Calculations on a Pb atom occupying a Zr lattice site in monoclinic ZrO$_2$ (space group #14) (charge -1, spin 1/2, about C1 symmetry, nucleus: O with 2 Zr at 1.99 to 2.10 Å and 1 Pb at 2.17 Å, 2.17 Å from the atom with the most spin) with HSE06 hybrid DFT (remark: this charge is never the stable one) yield a net p spin on the atom (in its PAW sphere) of 0.084 electrons.
With r2SCAN meta-GGA, we obtain for Ni at the Ru(0001)/Ta-terminated WC-type TaN(0001) coincidence interface (substituting at the most open Ru lattice site, areal density one solute per 1.01 nm², 16:13 cell matching, rotation angle 13.9°, TaN in-plane strains of 2.2% and 2.2%) (remark: not checked against measurements; an idealized interface, with no sites tried inside the TaN) a segregation energy from a substitutional site in bulk Ru (negative if bound) of -0.28 eV.
With HSE06 on r2SCAN+rVV10 geometries, we obtain for parallel-stacked bilayer GaSe in the AbbA BccB configuration (strain: -2% biaxial, stacking order: bottom → top, anions: uppercase) (remark: not checked against measurements) a computed band gap of 2.73 eV.
With optB88-vdW//rev-vdW-DF2, we obtain for acac loss from adsorbed Ru(acac)2(CO)$_2$, giving Ru(acac)(CO)$_2$* and acac*, over Ru(0001) at a precoverage of 4.4 C$_2$H$_5$ per nm² (1.59 nm² cell, acac: acetylacetonate) (remark: the same calculation in rev-vdW-DF2 missed its lab check on clean surfaces' barriers; the layer rearranges into a higher form than its reference, and a lower one may exist; the search may have missed a lower arrangement of the layer; a lower path may have been missed) an activation barrier from the adsorbed reactant of 1.38 eV.
Calculations on the second transition state in the aqueous cleavage of the Si-B bond of SiH2(OH)-BH3⁻ (a cluster model of boron-doped silicon) by NH2O⁻ (3 further explicit waters, etchant at 1 mol/L, direct path with no adduct; at this point: Si-O forms and Si-B breaks) with B3LYP-D4/C-PCM (remark: continuum solvation is poor at so high a charge) yield a Si-B distance (bond to the leaving group) of 2.512 Å, a magnitude of the imaginary frequency of 72 cm-1, a Si-O distance (forming bond) of 3.158 Å and an angle between the forming bond and the bond to the leaving group of 145 degrees.
With r2SCAN meta-GGA, we obtain for an additional silver atom in the amorphous La$_2$Si$_2$O$_7$ matrix (total cell charge +1, mean over cells of the lowest-energy site) (remark: a learned potential made the glass) a Bader charge of Ag of 0.58 e and a net spin moment of 0.0 μB.
Calculations on Bi diffusion by exchange with a vacancy in NbC (space group #225) (C-site substitutional–vacancy pair, vacancy also on the C site) with PBEsol on r2SCAN geometries (remark: the same calculation in r2SCAN missed its lab check; the ideal crystal is unstable in this method) yield an activation energy of diffusion at a fixed vacancy concentration of 3.48 eV.
Calculations on a substitutional Pd atom in diamond (C) (charge -2, spin 1, about C3v symmetry, nucleus: C with 4 C at 1.54 to 1.57 Å, 2.91 Å from the atom with the most spin, mean of 6 alike) with HSE06 hybrid DFT yield an isotropic ¹³C hyperfine coupling a of 6.31 MHz, an axial ¹³C hyperfine coupling b (A∥ = a + 2b) of 0.61 MHz, a net spin on the atom (in its Voronoi cell) of 0.012 electrons, a net s spin on the atom (in its PAW sphere) of 0.002 electrons and a net p spin on the atom (in its PAW sphere) of 0.005 electrons.
With LAK with a full core hole on r2SCAN geometries, we obtain for an O atom (neighbours Zn at 1.95 Å (which has 3 O), Zn at 1.96 Å (4 O), Zn at 1.98 Å (5 O), Zn at 1.99 Å (4 O); 2.65 Å from the defect) at an O vacancy (charge 0; the missing O was bonded to 1 Ga and 3 Zn; nearest metals Zn at 1.4 Å, Ga at 1.7 Å, Zn at 1.9 Å, Zn at 2.4 Å and Zn at 3.4 Å) in amorphous gallium zinc oxide with an atomic Ga:Zn ratio of 1:2 (remark: such values missed their lab check; a learned potential made the glass) a shift of the onset of the O K-edge absorption (relative to the same atom without the defect) of -0.16 eV and a shift of the centroid of the O K-edge absorption (relative to the same atom without the defect) of -0.01 eV.
Calculations on a P atom (bonded to 3 H, and to Ga of the surface) of intact adsorbed PH3 on clean (110)-oriented In$_{0.5}$Ga$_{0.5}$As surface (surface concentration Γ = 0.69 nm⁻²) with r2SCAN+rVV10 (remark: the alloy is an ordered stand-in) yield a bond length P-H of 1.41 Å, a bond length P-Ga (to the surface) of 2.49 Å and a height above the adsorbate-free surface's top heavy atom of 1.5 Å.
With HSE06 hybrid DFT, we obtain for the complex formed by a Mg atom occupying a Si lattice site and a C atom occupying a N lattice site in β-Si$_3$N$_4$ (charge 0, spin 1/2, on the N site with 3 Si at a mean 1.73 Å, about C1 symmetry, nucleus: Mg with 3 N at 1.90 to 1.92 Å and 1 C at 2.27 Å, part of the defect, 2.27 Å from the atom with the most spin) (remark: the isotropic part lacks core polarization) a principal ²⁵Mg hyperfine value (smallest in size) of -2.72 MHz, a principal ²⁵Mg hyperfine value (middle in size) of -2.79 MHz and a principal ²⁵Mg hyperfine value (largest in size) of -9.52 MHz.
Calculations on adsorbed H atom on the (321) surface of Mo precovered with 1.8 C6H5C2H5 per nm² (1.67 nm² cell, PhEt: ethylbenzene) with optB88-vdW//rev-vdW-DF2 (remark: the same calculation in rev-vdW-DF2 missed its lab check on clean surfaces; the clean surface's cell may differ in width) yield a change in adsorption energy from the clean surface (positive if weaker) of 0.02 eV.
Calculations on an N dangling bond (backed by two Si) with added H near the interface of Si3N4 on the polar faces of Al0.25Ga0.75N (5.3 Å into the amorphous Si3N4 from interface 1, the metal face, (0001), of Al0.25Ga0.75N against Si3N4) with r2SCAN meta-GGA (remark: one site in one model; shallow levels aren't counted; a lower structure may be missing; a form with H as a separate proton is probably lower) yield a stable charge across the gap of Al0.25Ga0.75N of 0.00 e.
Calculations on (Ba, Hf) co-substituted perovskite SrTiO$_3$ (1 Ba on Sr sites and 1 Hf on Ti sites per 8 formula units) (one quasi-random cell, stress-free, space group R3, pseudocubic axes a ≤ b ≤ c, single domain at 0 K and fixed strain) with DFT-LDA (remark: the same calculation in r2SCAN+rVV10 missed its lab check; the cell is polar, so this may be a frozen ferroelectric's response; omits the quantum motion that keeps real SrTiO3 non-polar) yield a lowest principal static permittivity of 92.2, a middle principal static permittivity of 128 and a highest principal static permittivity of 128.
Calculations on iodine loss from adsorbed CH$_3$CH$_2$I (CH$_3$CH$_2$I* → C$_2$H$_5$* + I*) on the Rh(111) slab carrying 1.9 preadsorbed C5H4Me groups per nm² (slab area 1.57 × 10⁻¹⁴ cm² per cell) with RPBE//rev-vdW-DF2 (remark: the clean surface's cell may differ in width) yield an energy of the transition state less that on the clean surface, both relative to the gas of 0.43 eV.
With TASK, we obtain for missing O atom near the interface of a SiO$_2$ film on GaN(1$\bar{1}$00) (distance to interface 1 = 5.4 Å, in a-SiO$_2$, Si coordination number 2) (remark: one site in one model; the same calculation in HSE06 missed its lab check) an effective correlation energy U (charge +1) of -1.49 eV.
With DFT-LDA, we obtain for layered hexagonal (held flat) AlN with Ca on 8.33% of the cation sites and Hf on 8.33% of the cation sites (clamped to the wurtzite phase's (0001) plane at +3% biaxial strain, one quasi-random Al40Ca4Hf4N48 cell) (remark: not checked against measurements) a lattice constant a of 3.281 Å and a lattice constant c of 4.339 Å.
With r2SCAN-D4//ωB97X-D3(BJ), we obtain for the product complex for the gas-phase abstraction reaction Nb(CH$_3$)$_3$Cl$_2$ + OH → Nb(CH$_2$)(CH$_3$)$_2$Cl$_2$ + H$_2$O (doublet spin state) (remark: not checked against measurements) an enthalpy at 298 K relative to the separated reactants of -102.3 kJ/mol.
Calculations on atomic N adsorbed on GaN(10-10), with one NH2 on each top Ga and one H on each top N (coverage 1.01 per nm²) with r2SCAN+rVV10 (remark: at best metastable, as a reacted form is lower in r2SCAN+rVV10) yield a shortest bond from adsorbate N to surface N of 1.40 Å and a shortest hydrogen bond (N-H···N, from the surface's H to the acceptor) of 1.57 Å.
With DFT-LDA, we obtain for AlN in the flat-layer P6_3/mmc-type hexagonal structure (planarity imposed), with Mg on 8.33% and Si on 8.33% of cation sites (film constrained in plane to the (0001) net of the wurtzite phase, equibiaxial strain -2%, alloy modeled by one Al$_{40}$Mg$_4$Si$_4$N$_{48}$ SQS) (remark: not checked against measurements) an energy relative to the wurtzite film of 553.9 meV per formula unit.
With r2SCAN ΔSCF on HSE06 geometries, we obtain for an In atom (bonded to 6 O at 2.01 to 2.48 Å; 1.6 Å from the defect's centre; 2.5 Å into the amorphous InGaZnO4 from the interface) at a Ga vacancy with added H (charge 0; 1.3 Å into the amorphous InGaZnO4 from the interface) in a stack of amorphous SiO2 on amorphous InGaZnO4 (model 2) (remark: atoms' shifts narrowly missed their lab check; one small model of the interface; includes a wider rearrangement of the stack; atoms move off their sites) a core-level In 3d binding-energy shift (relative to the mean line inside the amorphous InGaZnO4 without the defect) of 0.28 eV.
With r2SCAN meta-GGA, we obtain for the complex formed by a Te atom occupying an As lattice site and a Si atom occupying an As lattice site in zinc-blende GaAs (charge 0, atom: Ga with 1 Si at 2.36 Å, 2 As at 2.44 Å and 1 Te at 2.71 Å, 2.4 Å from the defect) a Bader charge of Ga (ground state) of 0.45 e and a change in the Bader charge of Ga (from the perfect crystal) of -0.22 e.
Calculations on a single Hf adatom at a B step (with a triangular microfacet) of Al(111) with transition-state theory on r2SCAN+rVV10 (remark: this method missed its lab check on barriers; the adatom is metastable, as it's lower once it enters or rearranges the surface; the prefactor is assumed, and may be tenfold off) yield a rate per path of hopping along the step's foot (25 °C) of 4.5e+08 s⁻¹, a rate per path of hopping along the step's foot (100 °C) of 2.4e+09 s⁻¹, a rate per path of hopping along the step's foot (250 °C) of 1.6e+10 s⁻¹ and a rate per path of hopping along the step's foot (400 °C) of 4.7e+10 s⁻¹.
Calculations on an O atom (bonded to 3 In and 1 Ga at 1.93 to 2.41 Å) in amorphous indium gallium oxide with an atomic In:Ga ratio of 2:1 (pristine structure from quench run 4) with r2SCAN meta-GGA (remark: such values missed their lab check; a learned potential made the glass) yield a quadrupole coupling C_Q of ¹⁷O of -2.66 MHz and a field-gradient asymmetry η of 0.38.
With r2SCAN meta-GGA, we obtain for interstitial O near the interface of orthorhombic Hf0.5Zr0.5O2(100) on amorphous SiO2 (0.4 Å into the orthorhombic Hf0.5Zr0.5O2 from interface 2, bonded to 1 Hf + 1 Si + 1 Zr at charge +2, bonded to 1 Hf + 1 Si + 1 Zr at charge -2) (remark: one site in one model; its rebonding leaves an atom further out short of a bond; the defect moves or rebonds away from this site; its depth differs with its charge; the same calculation in HSE06 missed its lab check) a transition level above valence band of orthorhombic Hf0.5Zr0.5O2 (+2/+1) of 0.37 eV.
With PBEsol at r2SCAN's lattice, we obtain for the complex formed by a Si atom occupying an Y lattice site and a F atom occupying an O lattice site in cubic Y$_2$O$_3$ (charge -1, C1 symmetry, local vibrational mode: the highest of 2, mainly a stretch of O-Si) (remark: its lab check passed, but had no case like this) a harmonic wavenumber of 714 cm-1.
With B2GP-PLYP-D3(BJ)//ωB97X-D3(BJ), we obtain for the gas-phase dissociative electron attachment e⁻ + Pt(OH)(Me-amd) → Pt(Me-amd) + OH⁻ (Me-amd: N,N'-dimethylacetamidinato) (remark: not checked against measurements) a thermochemical threshold energy at 0 K of 2.53 eV.
With RPBE on r2SCAN geometries, we obtain for Ir migration by the vacancy mechanism in Ti2CN (space group I41/amd) (an ordered alloy, on Ti's site, paired with a vacancy of Ti) (remark: the same calculation in r2SCAN missed its lab check; diffusion in real samples may be far faster) an activation energy of diffusion with equilibrium vacancies (against bulk Ti) of 8.60 eV.
Calculations on the etch step (*Ge)2Ge(OH)2 + H2O(g) + NH3(g) → (*Ge)Ge(OH)3 + *GeH + NH3(g) (H2O breaking the Ge-Ge back bond, with NH3 as the proton's relay; once the site has reacted with 1 H2O) on Ge(111), with one H on each top Ge atom (1.25 nm² cell) with r2SCAN+rVV10 (remark: this method missed its lab check on barriers; a higher saddle may lie on the way; the saddle covers only a later part of the step; the saddle covers only part of the step) yield a reverse barrier (from the adsorbed products) of 0.92 eV.
With RPBE on rescaled r2SCAN geometries, we obtain for a suspended (111)-oriented film, 0.71 nm in thickness, of Ag (space group #225) (3 atomic planes, ordered array of 6.9 F adatoms per nm² on the upper surface) (remark: this method missed its lab check on elements' work functions) a work function (mean of the top and bottom faces) of 5.48 eV.
Calculations on the reaction Si-O + HBr → Si-Br + H-O of one molecule with one Si-O bond in amorphous silicon oxycarbide with 9% C and no H (modelled as Si42C10O64) (at one 1.66 Å bond picked as typical, with the attacked Si bonded to 3 O and 1 C, and the leaving O to 2 Si at an angle of 129° to the bond) with r2SCAN+rVV10 (remark: this method missed its lab check on reaction energies; the glass is a bond-switching model; the attacked bond doesn't fully break) yield a free energy of reaction (each gas at 1 bar, 25 °C) of 2.19 eV, a free energy of reaction (each gas at 1 bar, 400 °C) of 2.79 eV and a free energy of reaction (each gas at 1 bar, 900 °C) of 3.57 eV.
Calculations on a Zn atom (bonded to 4 O at 1.92 to 2.02 Å) (the lower in coupling of 2 such) in amorphous indium zinc oxide with an atomic In:Zn ratio of 1:1 (pristine structure from quench run 7) with r2SCAN meta-GGA (remark: such values missed their lab check; a learned potential made the glass) yield a quadrupole coupling C_Q of ⁶⁷Zn of 16.8 MHz and a field-gradient asymmetry η of 0.48.